First-principles data

With DFT (r2SCAN), we obtain for a Ga atom (bonded to 4 O; 3.71 Å from the defect) at an O vacancy holding one H (charge +1; as H on metal; the missing O was bonded to 2 Ga and 2 Zn; nearest metals Ga at 1.8 Å, Ga at 1.9 Å, Zn at 2.6 Å, Zn at 3.3 Å and Zn at 3.6 Å) in low-density a-InGaZnO$_4$ (ρ = 5.24 g/cm³) (remark: such values missed their lab check; a learned potential made the glass) a quadrupole coupling C_Q of ⁷¹Ga of -11.8 MHz and a field-gradient asymmetry η of 0.23.